{"formula": "orthorhombic Ag2NiFeF7", "sg": "Imma, #74", "measured": "saturation moment per atom 0.191 μB (spontaneous moment, extrapolated to 0 K, magnetisation)", "xc": "PBE+U", "net spin moment [Bohr magnetons per atom]": 0.3}
{"formula": "MgCu3O4", "sg": "P-43m", "case": "at 4 GPa", "xc": "DFT-PBEsol", "net spin moment [Bohr magnetons per atom]": 0.0}
{"formula": "Mn2RuNbO6", "sg": "R3", "xc": "DFT-PBEsol", "remark": "not the ground state", "net spin moment [Bohr magnetons per atom]": 0.9}
{"formula": "tetragonal NbMnN", "sg": "I4_1md, #109", "case": "(001) biaxial strain, ε = +2%", "xc": "WC", "net spin moment [Bohr magnetons per atom]": 0.0}
{"formula": "cubic BiNi6PO12", "sg": "F-43m, #216", "xc": "DFT-r2SCAN", "net spin moment [Bohr magnetons per atom]": 0.5}
{"formula": "rhombohedral SrMn2Sb2O8", "sg": "R-3, #148", "xc": "PBE+U", "net spin moment [Bohr magnetons per atom]": 0.0}
{"formula": "tetragonal AgGd2Ge2", "sg": "P4/mbm, #127", "xc": "DFT-PBE", "net spin moment [Bohr magnetons per atom]": 2.9}
{"formula": "rhombohedral Co2Ni2Cu", "sg": "R3m, #160", "case": "+1.5% (0001) biaxial strain, out-of-plane dimension fixed", "xc": "DFT-PBEsol", "net spin moment [Bohr magnetons per atom]": 0.9}
{"formula": "trigonal FePtNi", "sg": "P3m1, #156", "case": "(11-20) biaxial strain, ε = +0.8%", "xc": "DFT-PBEsol", "net spin moment [Bohr magnetons per atom]": 1.2}
{"formula": "rhombohedral TiAl3O6", "sg": "R3, #146", "xc": "revPBE", "net spin moment [Bohr magnetons per atom]": 0.1}
{"formula": "tetragonal Mn2OSe", "sg": "I-4m2, #119", "xc": "DFT (LDA)", "remark": "not the ground state", "net spin moment [Bohr magnetons per atom]": 1.5}
{"formula": "monoclinic RbK7Co2O6", "sg": "C2/m, #12", "xc": "PBE+U", "net spin moment [Bohr magnetons per atom]": 0.4}